| crystal | symmetry | system | theory | remark | result |
|---|---|---|---|---|---|
| alpha-SrSi₂ | - | r2SCAN structure | PBEsol + Boltzmann transport with a constant mean free path | the same calculation in r2SCAN missed its lab check; it has a gap, or nearly one, in some functional, so may be no metal | ordinary weak-field Hall coefficient at 295 K (negative if electron-like) 47.9 ×10⁻¹⁰ m³/C |
| CaPdSn₂ | Cmcm | r2SCAN structure, axes a < c < b | PBEsol + Boltzmann transport with a constant mean free path | the same calculation in r2SCAN missed its lab check; a component's sign depends on the scattering that is assumed | ordinary weak-field Hall coefficient at 295 K (negative if electron-like) (field along a) -1.26 ×10⁻¹⁰ m³/C; ordinary weak-field Hall coefficient at 295 K (negative if electron-like) (field along b) 4.05 ×10⁻¹⁰ m³/C; ordinary weak-field Hall coefficient at 295 K (negative if electron-like) (field along c) 2.30 ×10⁻¹⁰ m³/C; ordinary weak-field Hall coefficient at 295 K (negative if electron-like) (averaged over directions) 1.70 ×10⁻¹⁰ m³/C |
| Ni3CdN | Pm-3m | r2SCAN structure | PBEsol + Boltzmann transport with a constant mean free path | the same calculation in r2SCAN missed its lab check; the mean Hall coefficient's sign depends on the scattering that is assumed | ordinary weak-field Hall coefficient at 295 K (negative if electron-like) 0.587 ×10⁻¹⁰ m³/C |
| L21 Cu₂ZrAl | - | r2SCAN structure | PBEsol + Boltzmann transport with a constant relaxation time | the same calculation in r2SCAN missed its lab check on Hall coefficients for a constant mean free path | ordinary weak-field Hall coefficient at 295 K (negative if electron-like) -2.27 ×10⁻¹⁰ m³/C |
| SrPtSi | P2₁3 | r2SCAN structure | HSE06 + Boltzmann transport with a constant relaxation time | the same calculation in r2SCAN missed its lab check on Hall coefficients for a constant mean free path | ordinary weak-field Hall coefficient at 295 K (negative if electron-like) 11.1 ×10⁻¹⁰ m³/C |
| LuAuAl | P6̄2m | r2SCAN structure | r²SCAN + Boltzmann transport with a constant mean free path | this method missed its lab check; so anisotropic that a polycrystal's value can lie far from the mean | ordinary weak-field Hall coefficient at 295 K (negative if electron-like) (field along a) 1.81 ×10⁻¹⁰ m³/C; ordinary weak-field Hall coefficient at 295 K (negative if electron-like) (field along c) 9.88 ×10⁻¹⁰ m³/C; ordinary weak-field Hall coefficient at 295 K (negative if electron-like) (averaged over directions) 4.50 ×10⁻¹⁰ m³/C |
| YNiGe₂ | Cmcm | r2SCAN structure, axes a < c < b | LAK + Boltzmann transport with a constant relaxation time | the same calculation in r2SCAN missed its lab check on Hall coefficients for a constant mean free path; a component's sign depends on the scattering that is assumed | ordinary weak-field Hall coefficient at 295 K (negative if electron-like) (field along a) 4.58 ×10⁻¹⁰ m³/C; ordinary weak-field Hall coefficient at 295 K (negative if electron-like) (field along b) 0.327 ×10⁻¹⁰ m³/C; ordinary weak-field Hall coefficient at 295 K (negative if electron-like) (field along c) 1.20 ×10⁻¹⁰ m³/C; ordinary weak-field Hall coefficient at 295 K (negative if electron-like) (averaged over directions) 2.04 ×10⁻¹⁰ m³/C |
| TiSnSb | Fddd | r2SCAN structure, axes a < b < c | HSE06 + Boltzmann transport with a constant mean free path | the same calculation in r2SCAN missed its lab check; the mean Hall coefficient's sign depends on the scattering that is assumed | ordinary weak-field Hall coefficient at 295 K (negative if electron-like) (field along a) 6.27 ×10⁻¹⁰ m³/C; ordinary weak-field Hall coefficient at 295 K (negative if electron-like) (field along b) -1.05 ×10⁻¹⁰ m³/C; ordinary weak-field Hall coefficient at 295 K (negative if electron-like) (field along c) 1.76 ×10⁻¹⁰ m³/C; ordinary weak-field Hall coefficient at 295 K (negative if electron-like) (averaged over directions) 2.33 ×10⁻¹⁰ m³/C |
| CrB-type TaB | - | axes c < a < b | RPBE + Boltzmann transport with electron-phonon scattering | the same calculation in r2SCAN missed its lab check on Hall coefficients for a constant mean free path | ordinary weak-field Hall coefficient at 295 K (negative if electron-like) (field along a) -5.42 ×10⁻¹⁰ m³/C; ordinary weak-field Hall coefficient at 295 K (negative if electron-like) (field along b) -3.54 ×10⁻¹⁰ m³/C; ordinary weak-field Hall coefficient at 295 K (negative if electron-like) (field along c) -8.49 ×10⁻¹⁰ m³/C; ordinary weak-field Hall coefficient at 295 K (negative if electron-like) (averaged over directions) -5.82 ×10⁻¹⁰ m³/C; phonon-limited Hall mobility at 295 K (from the means over directions) 61 cm²/(V s) |
| YPdZn | P6̄2m | r2SCAN structure | r²SCAN + Boltzmann transport with a constant mean free path | this method missed its lab check; a component's sign depends on the scattering that is assumed; so anisotropic that a polycrystal's value can lie far from the mean | ordinary weak-field Hall coefficient at 295 K (negative if electron-like) (field along a) -2.00 ×10⁻¹⁰ m³/C; ordinary weak-field Hall coefficient at 295 K (negative if electron-like) (field along c) 0.269 ×10⁻¹⁰ m³/C; ordinary weak-field Hall coefficient at 295 K (negative if electron-like) (averaged over directions) -1.25 ×10⁻¹⁰ m³/C |
| beta-NbPd3 | Pmmn | r2SCAN structure, axes c < a < b | HSE06 + Boltzmann transport with a constant relaxation time | the same calculation in r2SCAN missed its lab check on Hall coefficients for a constant mean free path; a component's sign depends on the scattering that is assumed; so anisotropic that a polycrystal's value can lie far from the mean | ordinary weak-field Hall coefficient at 295 K (negative if electron-like) (field along a) 8.04 ×10⁻¹⁰ m³/C; ordinary weak-field Hall coefficient at 295 K (negative if electron-like) (field along b) 2.41 ×10⁻¹⁰ m³/C; ordinary weak-field Hall coefficient at 295 K (negative if electron-like) (field along c) 6.11 ×10⁻¹⁰ m³/C; ordinary weak-field Hall coefficient at 295 K (negative if electron-like) (averaged over directions) 5.52 ×10⁻¹⁰ m³/C |
| CsCl-type LaZn | Pm-3m | - | RPBE + Boltzmann transport with electron-phonon scattering | the same calculation in r2SCAN missed its lab check on Hall coefficients for a constant mean free path; the lattice has imaginary phonons at 295 K in one or more functionals | ordinary weak-field Hall coefficient at 295 K (negative if electron-like) -3.32 ×10⁻¹⁰ m³/C; phonon-limited Hall mobility at 295 K 8.1 cm²/(V s) |
| LaIrGe3 | I4mm | r2SCAN structure | HSE06 + Boltzmann transport with a constant relaxation time | the same calculation in r2SCAN missed its lab check on Hall coefficients for a constant mean free path | ordinary weak-field Hall coefficient at 295 K (negative if electron-like) (field along a) 2.13 ×10⁻¹⁰ m³/C; ordinary weak-field Hall coefficient at 295 K (negative if electron-like) (field along c) 3.85 ×10⁻¹⁰ m³/C; ordinary weak-field Hall coefficient at 295 K (negative if electron-like) (averaged over directions) 2.71 ×10⁻¹⁰ m³/C |
| V₈N | P4₂/mnm | r2SCAN structure | LAK + Boltzmann transport with a constant mean free path | the same calculation in r2SCAN missed its lab check; so anisotropic that a polycrystal's value can lie far from the mean | ordinary weak-field Hall coefficient at 295 K (negative if electron-like) (field along a) 1.52 ×10⁻¹⁰ m³/C; ordinary weak-field Hall coefficient at 295 K (negative if electron-like) (field along c) 2.39 ×10⁻¹⁰ m³/C; ordinary weak-field Hall coefficient at 295 K (negative if electron-like) (averaged over directions) 1.81 ×10⁻¹⁰ m³/C |
| SrHg | Pm3̄m | r2SCAN structure | PBEsol + Boltzmann transport with a constant mean free path | the same calculation in r2SCAN missed its lab check | ordinary weak-field Hall coefficient at 295 K (negative if electron-like) 0.573 ×10⁻¹⁰ m³/C |
| IrIn₃ | P4₂/mnm | r2SCAN structure | PBEsol + Boltzmann transport with a constant mean free path | the same calculation in r2SCAN missed its lab check; the mean Hall coefficient's sign depends on the scattering that is assumed | ordinary weak-field Hall coefficient at 295 K (negative if electron-like) (field along a) 13.4 ×10⁻¹⁰ m³/C; ordinary weak-field Hall coefficient at 295 K (negative if electron-like) (field along c) -20.1 ×10⁻¹⁰ m³/C; ordinary weak-field Hall coefficient at 295 K (negative if electron-like) (averaged over directions) 2.21 ×10⁻¹⁰ m³/C |
| NbPt₃ | Pmmn | r2SCAN structure, axes a < c < b | HSE06 + Boltzmann transport with a constant mean free path | the same calculation in r2SCAN missed its lab check; so anisotropic that a polycrystal's value can lie far from the mean | ordinary weak-field Hall coefficient at 295 K (negative if electron-like) (field along a) 3.37 ×10⁻¹⁰ m³/C; ordinary weak-field Hall coefficient at 295 K (negative if electron-like) (field along b) 5.74 ×10⁻¹⁰ m³/C; ordinary weak-field Hall coefficient at 295 K (negative if electron-like) (field along c) 2.04 ×10⁻¹⁰ m³/C; ordinary weak-field Hall coefficient at 295 K (negative if electron-like) (averaged over directions) 3.72 ×10⁻¹⁰ m³/C |
| Zr₂PdSb₃ | P4̄m2 | r2SCAN structure | LAK + Boltzmann transport with a constant mean free path | the same calculation in r2SCAN missed its lab check; a component's sign depends on the scattering that is assumed; so anisotropic that a polycrystal's value can lie far from the mean | ordinary weak-field Hall coefficient at 295 K (negative if electron-like) (field along a) 4.52 ×10⁻¹⁰ m³/C; ordinary weak-field Hall coefficient at 295 K (negative if electron-like) (field along c) 0.979 ×10⁻¹⁰ m³/C; ordinary weak-field Hall coefficient at 295 K (negative if electron-like) (averaged over directions) 3.34 ×10⁻¹⁰ m³/C |
| LaCoGe₃ | I4mm | r2SCAN structure | r²SCAN + Boltzmann transport with a constant relaxation time | this method missed its lab check on Hall coefficients for a constant mean free path | ordinary weak-field Hall coefficient at 295 K (negative if electron-like) (field along a) 2.46 ×10⁻¹⁰ m³/C; ordinary weak-field Hall coefficient at 295 K (negative if electron-like) (field along c) 2.74 ×10⁻¹⁰ m³/C; ordinary weak-field Hall coefficient at 295 K (negative if electron-like) (averaged over directions) 2.55 ×10⁻¹⁰ m³/C |
| Be₄B | P4/nmm | r2SCAN structure | PBEsol + Boltzmann transport with a constant relaxation time | the same calculation in r2SCAN missed its lab check on Hall coefficients for a constant mean free path; so anisotropic that a polycrystal's value can lie far from the mean | ordinary weak-field Hall coefficient at 295 K (negative if electron-like) (field along a) 0.592 ×10⁻¹⁰ m³/C; ordinary weak-field Hall coefficient at 295 K (negative if electron-like) (field along c) -1.07 ×10⁻¹⁰ m³/C; ordinary weak-field Hall coefficient at 295 K (negative if electron-like) (averaged over directions) 0.039 ×10⁻¹⁰ m³/C |
| D019 Mg₀.₂₅Cd₀.₇₅ | P6₃/mmc | r2SCAN structure | LAK + Boltzmann transport with a constant relaxation time | the same calculation in r2SCAN missed its lab check on Hall coefficients for a constant mean free path | ordinary weak-field Hall coefficient at 295 K (negative if electron-like) (field along a) 1.79 ×10⁻¹⁰ m³/C; ordinary weak-field Hall coefficient at 295 K (negative if electron-like) (field along c) -0.381 ×10⁻¹⁰ m³/C; ordinary weak-field Hall coefficient at 295 K (negative if electron-like) (averaged over directions) 1.06 ×10⁻¹⁰ m³/C |
| gamma''-NbNi₃ | - | r2SCAN structure | PBEsol + Boltzmann transport with a constant relaxation time | the same calculation in r2SCAN missed its lab check on Hall coefficients for a constant mean free path | ordinary weak-field Hall coefficient at 295 K (negative if electron-like) (field along a) 0.869 ×10⁻¹⁰ m³/C; ordinary weak-field Hall coefficient at 295 K (negative if electron-like) (field along c) 3.51 ×10⁻¹⁰ m³/C; ordinary weak-field Hall coefficient at 295 K (negative if electron-like) (averaged over directions) 1.75 ×10⁻¹⁰ m³/C |
| LaGa6 | P4/nbm | r2SCAN structure | PBEsol + Boltzmann transport with a constant relaxation time | the same calculation in r2SCAN missed its lab check on Hall coefficients for a constant mean free path; so anisotropic that a polycrystal's value can lie far from the mean | ordinary weak-field Hall coefficient at 295 K (negative if electron-like) (field along a) -12.6 ×10⁻¹⁰ m³/C; ordinary weak-field Hall coefficient at 295 K (negative if electron-like) (field along c) -2.13 ×10⁻¹⁰ m³/C; ordinary weak-field Hall coefficient at 295 K (negative if electron-like) (averaged over directions) -9.13 ×10⁻¹⁰ m³/C |
| KCu₂Se₂ | I4/mmm | r2SCAN structure | HSE06 + Boltzmann transport with a constant mean free path | the same calculation in r2SCAN missed its lab check; so anisotropic that a polycrystal's value can lie far from the mean | ordinary weak-field Hall coefficient at 295 K (negative if electron-like) (field along a) 3.93 ×10⁻¹⁰ m³/C; ordinary weak-field Hall coefficient at 295 K (negative if electron-like) (field along c) 2.23 ×10⁻¹⁰ m³/C; ordinary weak-field Hall coefficient at 295 K (negative if electron-like) (averaged over directions) 3.36 ×10⁻¹⁰ m³/C |